Calculations on tetragonal K2SnCl6 (+3% uniaxial deformation along [001], cell otherwise fixed) with DFT-PBE yield a computed band-gap energy of 2.79 eV.
With DFT-PBEsol, we obtain for SnSi7 in Amm2, No. 38 a Voigt–Reuss–Hill shear modulus of 52.62 GPa, a Young's modulus (Voigt–Reuss–Hill average) of 130.4 GPa, a Poisson's ratio (Voigt–Reuss–Hill average) of 0.239, a Vickers hardness predicted by an empirical model of 7.946 GPa, an isotropic aggregate V_P of 7.119 km s⁻¹ and a transverse sound velocity v_t of the polycrystalline aggregate of 4.170 km s⁻¹.
With DFT-r2SCAN, we obtain for MgCdSSe in R3m, No. 160 a computed min. direct gap of 2.237 eV.
With DFT-PBE, we obtain for MnFe3B4 in Pm, No. 6 a magnetic moment of 0.69 μB per atom.